Simulation summary

crystal	symmetry	functional	mean Ga–neighbor distance (10 nearest neighbors) [Å]	mean Al–neighbor distance (10 nearest neighbors) [Å]
Ga2AlZn3Hf	C2/m, no. 12	DFT (r2SCAN)	2.793	2.791